## Cl/Al(110) at a coverage of 4.4 atoms/nm², recoil ejection of Al from the surface, Al given momentum along the outward surface normal, 7 Al-Al and 2 Al-Cl bonds to the rest of the surface, Δz = 2.12 Å below the highest atom, 0.90 nm² cell, 0 K
r2SCAN results
mean length of its Al-Al bonds to the surface (before the kick): 2.85 Å
mean length of its Al-Cl bonds to the surface (before the kick): 2.48 Å
Bader charge of the kicked Al (before the kick): 0.66 e
mean Bader charge of the Al bonded to it (before the kick): 0.16 e
mean Bader charge of the Cl bonded to it (before the kick): -0.86 e